First-principles data

CH$_3$C(CH$_3$)CH$_3$ on the (10$\bar{1}$1) surface of ruthenium was studied in rev-vdW-DF2, where its nearest-neighbour C_ads–Ru_surf distance equals 2.16 Å and its longest C–C bond in the adsorbed species equals 1.53 Å.

An In atom (neighbours O at 2.09, 2.14, 2.19, 2.19 and 2.64 Å; H at 1.85 Å; nearest metal In at 3.12 Å; 1.85 Å from the defect) at an O vacancy holding one H (charge +1; as H on metal; the missing O was bonded to 3 In; nearest metals In at 1.6 Å, In at 2.2 Å, In at 2.4 Å, In at 3.1 Å and In at 3.8 Å) in amorphous form of In$_2$O$_3$ was studied in r2SCAN ΔSCF (remark: not checked against measurements; a learned potential made the glass; includes a lasting rearrangement of the glass; without the cell's charged background, about 0.2 eV higher per unit of positive charge), where its In 3d core-level binding energy shift relative to the In average in the defect-free film equals 0.23 eV.

the gas-phase reaction TaF5(SMe2) → TaF5 + Me2S was studied in PBE0-D3(BJ), where its length of the Ta-S bond to the dissociating ligand before dissociation equals 2.716 Å, its total Wiberg-Mayer bond order to the leaving ligand equals 0.39, its reciprocal of the compliance constant of the bond that breaks equals 79 N/m, its net charge on the dissociating ligand in the undissociated reactant from Bader analysis equals 0.17 e and its electronic dissociation energy to frozen fragments equals 138 kJ/mol.

The reaction F(g) → F(surface) on F-adsorbed AlN(10$\bar{1}$0) (θ = 13.0 F/nm², initially adsorbate-free surface) (surface unit cell of 0.93 nm²) was studied in rev-vdW-DF2//r2SCAN+rVV10 (remark: not checked against measurements; a rebuilt layer, which a real surface needn't reach; not fully relaxed), where its coverage-averaged reaction energy, 0 → this coverage equals -5.05 eV.

Within r²SCAN, an O atom (neighbours Zn at 1.95 Å (which has 4 O), Zn at 1.98 Å (5 O), Zn at 2.03 Å (4 O), In at 2.17 Å (5 O); 2.93 Å from the defect) at an O vacancy (charge +1; the missing O was bonded to 1 In, 1 Ga and 2 Zn; nearest metals Ga at 1.6 Å, In at 2.1 Å, Zn at 2.2 Å, Zn at 2.9 Å and Zn at 2.9 Å) in amorphous In-Ga-Zn oxide (In:Ga:Zn = 5:1:6) (remark: not checked against measurements; a learned potential made the glass; it may ionize in a larger cell; this form is never the stable one in HSE06) is found to have a ¹⁷O isotropic hyperfine coupling constant of -53.0 MHz, a principal ¹⁷O hyperfine coupling constant of smallest magnitude of -39.6 MHz, an intermediate-magnitude principal value of the ¹⁷O hyperfine tensor of -39.8 MHz and a ¹⁷O HFC tensor principal value of greatest magnitude of -79.6 MHz.

the aqueous cleavage of the Si-O bond of Si(OH)-O at a corner of the prism Si6O9, on the edge between its two triangles, whose other corners bear H (a cluster model of SiO2) by HF with H3O⁺ (3 additional explicit water molecules, 1 M preassociated etchant, associative pathway) was studied in r2SCAN-D4/SMD//B3LYP-D4 (remark: this method missed its lab check; the change with temperature is unreliable), where its log10 of the Eyring rate constant per bond (s⁻¹) at 80 °C and 1 M preassociated etchant equals 1.3.

A Cl atom (bonded to Si of the surface) of reacted PCl3 (split into Cl2P (on Ni and Si) and Cl (on Si)) on bare NiSi(010), in the setting Pnma, whose b is the shortest axis (coverage 0.89 per nm²) was studied in r2SCAN+rVV10 (remark: the thin slab distorts; the surface is metastable, as it has a lower form; other products may be lower), where its adsorbate–substrate bond distance d(Cl–Si) equals 2.09 Å and its Δz above the uppermost heavy atom of the adsorbate-free surface equals 2.0 Å.

The complex formed by a H interstitial defect and an O interstitial defect in diamond cubic Si (lowest-energy configuration for each charge state) was studied in r²SCAN, where its relaxation volume in charge state +1 with the Fermi level at the valence band maximum equals 17.0 Å^3, its relaxation volume ΔV$_{rel}$ of the +1 charge state, Fermi energy at the conduction band edge equals 14.2 Å^3, its min. slope of formation energy vs. (001) biaxial tensile strain across orientational variants of the defect, q = +1, E$_F$ = VBM equals -133 meV/%, its largest (most positive) strain derivative of the formation energy among defect orientations, (001) biaxial tension, charge state +1, Fermi level at the valence band maximum equals -124 meV/%, its minimum ∂E$_{form}$/∂ε over orientations, uniaxial tension along [110] with lateral relaxation, charge state +1, Fermi level at E$_v$ equals -104 meV/% and its formation energy change per unit tensile strain under [110] uniaxial stress, highest value over orientations, q = +1, E$_F$ at the valence band maximum equals -12 meV/%.

Within RPBE//PBE0-D3(BJ), the gas-phase reaction CHCCHCCF2 → CHCCCCF2 + H is found to have a reaction enthalpy Δ$_r$H at T = 298 K of 299.3 kJ/mol.

Within rev-vdW-DF2//r2SCAN+rVV10, the reaction Al* + F* + Hacac(g) → Al(acac)* + HF(g) at a top Al atom (originally bonded to 5 F) on AlF$_3$ in amorphous form (surface unit cell of 1.39 nm²) (remark: not checked against measurements; one site of one small amorphous model) is found to have a reaction energy of the ligand's uptake of -0.38 eV.

H* on Mo(110) with 23.2 pre-adsorbed B* per nm² (1.12 nm² surface supercell) was studied in RPBE//rev-vdW-DF2 (remark: the same calculation in rev-vdW-DF2 missed its lab check on clean surfaces), where its formation energy relative to H$_2$(g) equals -0.57 eV and its adsorption energy penalty vs. the clean surface (positive = weaker binding) equals 0.01 eV.

A Zn atom (bonded to 4 O; 2.05 Å from the defect) at an O vacancy holding one H (charge -1; as H on metal; the missing O was bonded to 2 In and 2 Zn; nearest metals Zn at 1.9 Å, Zn at 2.0 Å, In at 2.2 Å, In at 2.4 Å and Zn at 3.3 Å) in amorphous In-Zn mixed oxide with a molar In-to-Zn ratio of 1:2 was studied in r²SCAN (remark: such values missed their lab check; a learned potential made the glass; it may ionize in a larger cell; metals trap two of the electrons, and in HSE06 such forms are almost never as stable as charge +1), where its C_Q(⁶⁷Zn) equals -27.3 MHz and its asymmetry parameter of the nuclear quadrupole interaction equals 0.11.

F on O's site next to interstitial H in monoclinic ZrO2 (space group P21/c) (charge +1, spin 1/2, on the O site with 3 Zr at a mean 2.09 Å, about C1 symmetry, nucleus: O with 4 Zr at 2.17 to 2.25 Å, 2.21 Å from the atom with the most spin) was studied in r2SCAN on HSE06 geometries (remark: this charge is never the stable one; in a test radical the isotropic part was over 25% off the all-electron value), where its isotropic ¹⁷O hyperfine constant A$_{iso}$ equals -3.60 MHz and its ¹⁷O anisotropic hfi parameter (A∥ − a)/2 equals -3.15 MHz.

the reaction Ti(cyclo[CCHCHCHCH])* → Ti* + cyclo[CCHCHCHCH]* on Si-terminated TiSi(210) (axes b < c < a) was studied in optB88-vdW//rev-vdW-DF2 (remark: the same calculation in rev-vdW-DF2 missed its lab check), where its barrier height from the adsorbed reactant to the transition state equals 1.61 eV.

a single W adatom on α-cristobalite SiO2(101) with 4.9 NH2 per nm² (no chemical reaction with the support) was studied in HSE06+D3(BJ)//r2SCAN+rVV10 (remark: the same calculation in r2SCAN+rVV10 missed its lab check; may include a change of the surface itself; rests on an intact structure that is metastable against reacting with the surface; the surface is metastable, as it has a lower form), where its binding energy relative to the free atom (positive = bound) equals 1.02 eV.

Ba-doped m-Hf$_{0.5}$Zr$_{0.5}$O$_2$ (P21/c), 3.12 cat% Ba, with 1.56% compensating O vacancies (ε$_{xx}$ = ε$_{yy}$ = +2% referred to the polar phase's (001) plane, this phase's own lowest-energy orientation, one SQS realization, Zr$_{16}$Hf$_{15}$BaO$_{63}$) was studied in r2SCAN+rVV10, where its effective coordination of Ba atoms equals 5.8, its average bond length of Ba equals 2.535 Å, its effective coordination of Hf atoms equals 6.6, its average bond length of Hf equals 2.121 Å, its effective coordination of Zr atoms equals 6.6 and its average bond length of Zr equals 2.137 Å.

Within B2GP-PLYP-D3(BJ)//ωB97X-D3(BJ), gaseous Ir(CO)4 (name: tetracarbonyliridium) (remark: not checked against measurements) is found to have a first vertical ionization energy of 7.25 eV, a first adiabatic ionization energy of 6.83 eV, an E(neutral) − E(anion) with both at the neutral equilibrium geometry of 2.10 eV, an adiabatic electron affinity E$_{ea}$ of 3.17 eV and an anion vertical electron detachment energy (VEDE) of 3.96 eV.

Within r²SCAN, O$_{i}$ diffusion in Mo$_3$Si (space group Pm$\bar{3}$n, no. 223) (at the top of the highest barrier on the 3D diffusion pathway, 4 Mo and 1 Si neighboring O) is found to have a ħω of O (softer of two modes perpendicular to the path, fixed host) of 62 meV and an energy ħω of the higher of the two O modes transverse to the diffusion path (frozen lattice) of 100 meV.

Pt on Zn's site in ZnInGaO4 (space group R3m) was studied in DD-RSH-CAM, where its photoluminescence linewidth at 300 K for recombination of a conduction-band electron with the defect in charge state +2 equals 0.71 eV.

atomic hydrogen adsorbed on the Al-terminated (100) surface of RuAl with 13.0 preadsorbed fluorine atoms per nm² (1.07 nm² surface supercell) was studied in rev-vdW-DF2 (remark: the surface itself rearranges), where its q$_{ads}$ (Bader) equals -0.34 e, its work function change upon adsorption, ΔΦ equals -0.05 eV and its highest-frequency harmonic mode of the adsorbate equals 1905 1/cm.

A Mg dopant on a Be site in wurtzite BeO (defect charge q = 0, n$_{def}$ = 1 × 10^20 cm^-3, T = 300 K, RTA solution) was studied in HSE06 (partly with r2SCAN force constants) + T-matrix and Boltzmann transport (remark: the same calculation in r2SCAN missed its lab check), where its upper cutoff frequency for 50% of the cumulative phonon thermal conductivity equals 10 THz and its phonon MFP at 50% thermal conductivity accumulation equals 56 nm.

Within HSE06 ΔSCF on r2SCAN+rVV10 geometries, a C atom (bonded to 3 H and In; one of 3 alike) of intact adsorbed InMe3 on bare MgO(100) (coverage 0.71 per nm²) (remark: its lab check passed, but had no case like this) is found to have an E$_B$(C 1s) (adsorbate-free surface E$_{vac}$ = 0, calibrated to one experimental line) of 288.00 eV.

Y-doped wurtzite AlN with Y on 16.7% of cation sites ((0001) film with ε$_{xx}$ = ε$_{yy}$ = -1% in the film plane, one Al$_{40}$Y$_8$N$_{48}$ SQS supercell, all dipoles reversed together via the layered hexagonal structure) was studied in LDA (remark: not checked against measurements), where its switching barrier E$_b$ equals 434.9 meV per formula unit and its energy of the polarization-reversed state with respect to the starting state, for a fixed dopant arrangement equals 5.9 meV per formula unit.

the Pd adatom on Pd/Si-terminated Fe2P-type Pd2Si(10-10) (ideal cut, lowest-energy termination) was studied in RPBE + transition-state theory with r2SCAN vibrations (remark: the same calculation in r2SCAN missed its lab check on pure metals' adatoms; the vibrations may not be converged with the k-points; the crystal distorts easily, so it may depend on the cell; may be far off, as the crystal is nearly unstable), where its lg D$_{defect}$ (D in cm²/s, 300 °C, along [001]) equals -9.8, its log₁₀ δD (surface mass transport, cm³/s, 100 °C, along [001], stoichiometric) equals -22.9, its log₁₀ δD (surface mass transport, cm³/s, 300 °C, along [001], stoichiometric) equals -19.0 and its log₁₀ δD (surface mass transport, cm³/s, 400 °C, along [001], stoichiometric) equals -17.8.